Simulation summary

[r2SCAN] tetragonal Hf8V (space group I4/mmm): volume = 21.2 Å³/atom
[r2SCAN] monoclinic S6Y5 (space group C2/m): shortest Y–neighbor distance in the first coordination shell = 2.734 Å, longest Y–X distance (X = first-shell neighbor) = 2.774 Å
[PBEsol] monoclinic TaTiW4 (space group C2/m), under uniaxial strain of +1.6% in the [010] direction: volume = 16.0 Å³/atom
[DD-r2SCANH] rhombohedral Bi2O6PbSr (space group R3): threshold energy for strong absorption (10 per micrometer) = 3.434 eV, power reflection coefficient at 589 nm = 16.03 %, n at 589 nm = 2.335, optical constant k at λ = 589 nm = 0.000, n at 193 nm = 2.486, optical constant k at λ = 193 nm = 1.251